- zinc blende AlP: PBEsol, with HSE06's band energies conduction-band valley factor 3.3